Within ωB97M-V/SMD//B3LYP-D4, the Si(NH2)2F-NHSiH3 + HF reaction in water (Si–N bond breaking, silicon nitride cluster model) (4 further explicit waters, etchant at 1 mol/L, associative path) (remark: this method missed its lab check; in ωB97M-V/SMD it lies below a neighboring minimum, so is no barrier from that side) is found to have a TS4 Gibbs energy ΔG referenced to the separate reactants at 25 °C (transfer of hydrogen) of -42.8 kJ/mol.

C diffusion along the Σ5 (001) twist grain boundary in fcc Rh was studied in r²SCAN (remark: this method missed its lab check; may depend on the cell's width), where its total activation energy for diffusion along [-130] equals 1.02 eV, its change in diffusion activation energy from bulk to boundary (direction of lowest activation energy) equals -0.60 eV and its activation energy in the easiest direction minus the bulk value, plus the segregation energy equals -1.18 eV.

Within PBEsol (partly with r2SCAN force constants) + T-matrix and Boltzmann transport, a substitutional hydrogen impurity at the oxygen site in indium gallium zinc oxide (ZnInGaO4) in R3m (ordered model, (1 Ga + 3 Zn)-coordinated O site, charge +1, no free-carrier scattering, 1e20 defects/cm³, averaged over directions) (remark: the same calculation in r2SCAN missed its lab check on dopants that give free carriers; the real, disordered material conducts heat much less well) is found to have a κ_lat at 300 K with the defects modeled as pure mass disorder of 23.1 W/m-K.

Within vdW-DF2, bis(1-dimethylamino-2-propoxo)copper adsorbed on bare Cu(111) (coverage 0.67 per nm², intact) (remark: the same calculation in r2SCAN+rVV10 missed its lab check; partly dissociated, with a bond stretched by over 18%) is found to have an adsorption energy (negative if bound) of -1.83 eV.

the Σ13 (320)[001] symmetric tilt grain boundary in diamond-cubic Ge was studied in HSE (remark: from thin grains and few k-points, so it can be tenths of an eV off), where its calculated Eg equals 0.46 eV, its highest occupied eigenvalue relative to the bulk VBM equals -0.01 eV and its lowest empty level relative to the bulk CBM equals -0.26 eV.

The reaction [C2H2N3]* + Hf(NMe2)4 → NMe2* + [C2H2N3]Hf(NMe2)3 (Hf(NMe2)4 = tetrakis(dimethylamido)hafnium) at a full inhibitor layer of 1,2,4-triazole (bound by triazole + NH2* → C2H2N3* + NH3; 3.4 per nm²) on amorphous Si3N4 surface with 4.3 NH2 nm⁻² and 4.3 NH nm⁻² (1.16 nm² cell) was studied in r2SCAN+rVV10 (remark: not checked against measurements; its edge-sharing tetrahedra may be unusually reactive; one patch of a glass that a learned potential made; the slab has a lower form), where its TS energy relative to separated reactants equals 0.57 eV, its Ea from the adsorbed state equals 1.74 eV, its reaction energy from the separated reactants to the adsorbed products equals -1.88 eV and its reaction energy between isolated reactants and isolated products equals -0.93 eV.

An O atom (neighbours Ga at 1.87 Å (which has 4 O), Ga at 1.88 Å (4 O), In at 2.15 Å (5 O); 1.97 Å from the defect) at an O vacancy (charge 0; the missing O was bonded to 3 In and 1 Ga; nearest metals In at 1.7 Å, In at 2.0 Å, Ga at 2.2 Å, In at 2.7 Å and Ga at 3.3 Å) in amorphous oxide of In and Ga in the atomic ratio 2:1 was studied in LAK ΔSCF on r2SCAN geometries (remark: not checked against measurements; a learned potential made the glass; includes a lasting rearrangement of the glass), where its O 1s chemical shift in binding energy, referenced to the average of all O sites in the defect-free film equals 0.87 eV.

An In atom (with a share of the trapped electrons; neighbours O at 2.14, 2.16, 2.28 and 2.60 Å; nearest metal In at 2.84 Å; 4.36 Å from the defect) at interstitial H (charge -1; as a hydroxyl; nearest metals Ga at 2.4 Å, In at 2.5 Å, In at 2.6 Å, Zn at 2.7 Å and In at 3.0 Å) in non-crystalline In–Ga–Zn oxide with [In]:[Ga]:[Zn] = 2:1:1 was studied in LAK on r2SCAN geometries (remark: such values missed their lab check, which had only other elements; a learned potential made the glass; it may ionize in a larger cell; metals trap two of the electrons, and in HSE06 such forms are almost never as stable as charge +1), where its ¹¹⁵In NQCC (C_Q) equals -375 MHz and its EFG asymmetry parameter η equals 0.53.

Within r2SCAN+rVV10//rev-vdW-DF2, the surface reaction CH2NCH2* → CH2NCH* + H* on the Ni-terminated δ-Ni2Si(100) surface (axes b < a < c) (remark: not checked against measurements) is found to have a reaction energy relative to isolated adsorbed species, without coadsorbate interactions of 0.42 eV.

the reaction SiN(CH3)2* + H* → HN(CH3)2* + Si* on Ru/Si-terminated CsCl-type RuSi(110) was studied in optB88-vdW//rev-vdW-DF2 (remark: not checked against measurements), where its reaction energy relative to isolated adsorbed species, without coadsorbate interactions equals 0.49 eV.

Within r²SCAN, F_O in the TiN(001)/a-Ta2O5/TiN(001) stack with 5.2 excess O per nm² (10.6 Å from the electrode's outer plane at interface 1, in the amorphous Ta2O5, at a site bonded to 2 Ta, 8.6×10¹³ per cm²) (remark: one site in one model; includes a wider rearrangement of the stack; not checked against measurements) is found to have a formation energy with EF at the electrode Fermi level, relative to F2 and O2 molecules of -0.49 eV.

Within PBE0-D3(BJ)//ωB97X-D3(BJ), the reaction GeF(NH2)3(g) + e⁻ → Ge(NH2)3⁺(g) + F(g) + 2e⁻ (remark: not checked against measurements) is found to have a thermodynamic threshold energy at 0 K of 11.50 eV.

the dissociative attachment process e + MoCl5(SH) → Cl⁻ + MoCl4(SH) in the gas phase was studied in PBE0-D3(BJ)//ωB97X-D3(BJ) (remark: not checked against measurements), where its thermodynamic threshold energy at 0 K equals -2.45 eV.

Within r2SCAN+rVV10, ClF3 on the hydroxylated (001) facet of anatase-phase TiO2 carrying 4.7 terminal OH groups per nm² (coverage 0.78 per nm², intact) (remark: not checked against measurements; partly dissociated, with a bond stretched by over 18%; the real surface's reconstruction is left out) is found to have an adsorption energy (negative if bound) of -1.12 eV.

an extra Ru atom in fluorosilicate glass (SiOF) with 7% F (charge +3, mean over cells' lowest sites) was studied in r²SCAN (remark: this method missed its lab check; the glass is a bond-switching model), where its separation of the ruthenium atom from its closest neighbor equals 2.03 angstrom.

gaseous GeH3(OtBu) (name: (tert-butoxy)germane) was studied in r2SCAN-D4//ωB97X-D3(BJ) (remark: not checked against measurements; the ion is at best metastable), where its adiabatic electron affinity equals -0.45 eV and its E(neutral) − E(anion) at the anion's equilibrium geometry equals 1.26 eV.

Within RPBE//r2SCAN+rVV10, the reaction OH(surface) + 1/2 F2(g) → F(surface) + 1/2 O2(g) + 1/2 H2(g) on Si0.5Ge0.5(100), with OH on each dimer's Si and H on its Ge, on alternate sides of the row, after replacing 3.3 OH per nm² by F (1.23 nm² cell) (remark: r2SCAN+rVV10 missed its lab check on metals; one random arrangement of the alloy) is found to have a mean reaction energy between zero coverage and this coverage of -0.78 eV.

Within harmonic transition-state theory on optB88-vdW//rev-vdW-DF2, H atom transfer from adsorbed SiHF to the Si-terminated Mo3Si(110) surface, leaving SiF* (remark: the same calculation in rev-vdW-DF2 missed its lab check on barriers) is found to have a lg(k_fwd/s⁻¹) at 200 °C of 9.8, a lg(k_fwd/s⁻¹) at 300 °C of 10.4 and a lg(k_fwd/s⁻¹) at 400 °C of 10.9.

The recoil ejection of Al from the surface of clean Al(111) (kick 50° from the outward normal at a random open azimuth to the Al atom, which has 9 Al-Al bonds to the surface and is outermost, 0.83 nm² cell at 0 K, one trajectory after a recoil of 6.658 eV) was studied in r2SCAN molecular dynamics, where its atomic-sphere-projected spin magnetic moment of the aluminum at 81.51 fs into the trajectory equals 0.00 μB, its atomic-sphere-projected spin magnetic moment of the aluminum at 98.33 fs into the trajectory equals 0.00 μB, its atomic-sphere-projected spin magnetic moment of the aluminum at 119.93 fs into the trajectory equals 0.10 μB and its atomic-sphere-projected spin magnetic moment of the aluminum at 143.37 fs into the trajectory equals 0.11 μB.

Within HSE, a complex of a substitutional nitrogen impurity at the carbon site and a substitutional phosphorus impurity at the carbon site in 4H-silicon carbide in P63mc (4H polytype, charge +1, spin 1/2, on the hexagonal site of C and the hexagonal site of C, about C1 symmetry, nucleus: Si with 3 C at 1.86 to 1.87 Å and 1 N at 1.88 Å, 3.14 Å from the atom with the most spin) (remark: sensitive to the k-mesh; rough, as it's sensitive to the k-mesh; the isotropic part lacks core polarization) is found to have an isotropic hyperfine interaction with the ²⁹Si nucleus of -21.8 MHz and an anisotropic part b of the silicon-29 hyperfine interaction (where A∥ = a + 2b) of -2.31 MHz.

Tetrakis(tert-butoxo)hafnium adsorbed on a full inhibitor layer of acetylacetone (enol) (bound by Hacac → C5H7O2* + ½ H2; 2.5 per nm²) on clean Ru(0001) (1.57 nm² cell) was studied in transition-state theory on r2SCAN+rVV10 (remark: not checked against measurements; with estimated vibrations), where its Ea(molecular desorption, 250 °C) in the Arrhenius rate law equals 1.09 eV, its log₁₀ of the Arrhenius prefactor for desorption of the intact molecule, in s⁻¹, at 250 °C equals 20.8, its log10 of the rate constant for non-dissociative desorption in s⁻¹ at 150 °C equals 7.8, its log10 of the rate constant for non-dissociative desorption in s⁻¹ at 250 °C equals 10.3 and its log10 of the rate constant for non-dissociative desorption in s⁻¹ at 350 °C equals 12.0.

Within B3LYP-D4/C-PCM, the aqueous cleavage of the Si-B bond of SiH2(OH)-BH3⁻ (a cluster model of boron-doped silicon) by OH⁻ (3 further explicit waters, etchant at 1 mol/L, direct path with no adduct) (remark: this method missed its lab check; continuum solvation is poor at so high a charge) is found to have a free energy difference at 25 °C between the two points that fix the ωB97M-V barrier (upper minus lower) of 145.8 kJ/mol.

Cu migration by the vacancy mechanism in Ti in P63/mmc (on Ti's site, paired with a vacancy of Ti) was studied in optB86b-vdW on r2SCAN geometries (remark: not checked against measurements), where its activation energy for migration within the (001) plane equals 0.81 eV, its Em (3D), upper bound equals 0.98 eV, its peak energy of the highest impurity–vacancy exchange step, measured from the most strongly bound impurity–vacancy pair equals 0.81 eV and its solute–vacancy binding energy (positive = attractive) equals 0.07 eV.

the gas-phase dissociative ionization e⁻ + GaMe2I → GaMeI + CH3⁺ + 2 e⁻ was studied in B2GP-PLYP-D3(BJ)//ωB97X-D3(BJ) (remark: not checked against measurements), where its thermodynamic threshold energy at 0 K equals 12.85 eV.

Within harmonic transition-state theory on optB88-vdW//rev-vdW-DF2, the reaction MoCp(CO)2(NO)* + O* → MoCp(CO)(NO)* + CO2* on Mo(321) (remark: the same calculation in rev-vdW-DF2 missed its lab check on barriers; only an estimate, as no saddle converged; further bonds break past the saddle) is found to have a common logarithm of the rate constant of the forward reaction in s⁻¹ per site, at 200 °C and unit coverages of -11.3, a common logarithm of the rate constant of the forward reaction in s⁻¹ per site, at 300 °C and unit coverages of -6.6, a common logarithm of the rate constant of the forward reaction in s⁻¹ per site, at 400 °C and unit coverages of -3.4 and a log10 of the reverse rate constant in s⁻¹ at 300 °C, per site at unit coverages of 2.2.

Within ωB97X-D3(BJ), gaseous NiCp2⁻ (doublet, rearranged, anion of: bis(cyclopentadienyl)nickel) is found to have a smallest Ni–C separation of 2.060 angstrom.

the exchange reaction SiH(CH3)3(g) + Zn(C2H5)2(g) → SiH(CH2CH3)(CH3)2(g) + Zn(C2H5)(CH3)(g) was studied in transition-state theory with Eckart tunneling on ωB97M-V//ωB97X-D3(BJ) (remark: not checked against measurements), where its log₁₀[k∞(100 °C)/(cm³ molec⁻¹ s⁻¹)] equals -42.0, its log₁₀[k∞(200 °C)/(cm³ molec⁻¹ s⁻¹)] equals -36.4, its log₁₀[k∞(300 °C)/(cm³ molec⁻¹ s⁻¹)] equals -32.7 and its log₁₀[k∞(400 °C)/(cm³ molec⁻¹ s⁻¹)] equals -30.1.

Within DFT-LDA, rutile-type TiO2 with 2 substitutional Al on the Ti sublattice and 1 vacancy on the O sublattice per 8-formula-unit cell (lowest arrangement found, (101) film at 0% biaxial strain, space group Cm) (remark: not checked against measurements) is found to have a deformation energy vs. the unstressed lattice of 0.0 meV per formula unit and an in-plane stress (σxx + σyy)/2 (tensile positive) of 0.0 GPa.

Within transition-state theory on HSE06-D3(BJ)//r2SCAN+rVV10, the reaction O-[C3H9Si]* + MoOF4 → O-MoOF3* + [C3H9Si]F at a full inhibitor layer of (dimethylamino)trimethylsilane (bound by SiMe3(NMe2) + H* → SiC3H9* + C2H7N; 2.7 per nm²), less one molecule per cell, on amorphous Al2O3 with 7.2 OH per nm² (1.11 nm² cell, gas at 10 Pa) (remark: not checked against measurements; an unconfirmed saddle; one patch of a glass that a learned potential made; the slab has a lower form; with estimated vibrations) is found to have a log10 of the net rate per site in s⁻¹ at 250 °C, ignoring competing reactions of 0.6, a log10 of the net rate per site in s⁻¹ at 400 °C, ignoring competing reactions of 0.7 and a log10 of the net rate per site in s⁻¹ at 550 °C, ignoring competing reactions of 0.4.

The reaction Ru(chd)(CO)3 → RuC9H8O3* (in which its C bonds to the surface's N; Ru(chd)(CO)3 = tricarbonyl(1,3-cyclohexadiene)ruthenium) on TiN(100) (clean surface) (1.16 nm² cell) was studied in optB88-vdW//r2SCAN+rVV10 (remark: not checked against measurements), where its reaction energy from the separated reactants to the adsorbed products equals -1.19 eV.

An O atom (bonded to 3 In and 1 Zn; 3.56 Å from the defect) at interstitial H (charge -1; as a hydroxyl; nearest metals In at 2.6 Å, In at 2.7 Å, In at 2.7 Å, Zn at 2.8 Å and Ga at 2.9 Å) in non-crystalline In–Ga–Zn oxide with [In]:[Ga]:[Zn] = 5:1:6 was studied in HSE06 on r2SCAN geometries (remark: such values missed their lab check; a learned potential made the glass; metals trap two of the electrons, and in HSE06 such forms are almost never as stable as charge +1; includes a lasting rearrangement of the glass), where its ¹⁷O NMR quadrupolar coupling parameter C_Q equals 1.93 MHz.

Within r2SCAN+rVV10, single Re atom on freestanding pristine monolayer 1T-SnS2 (where it lands) is found to have a spin moment of the whole cell (N↑ − N↓) of 1 μB.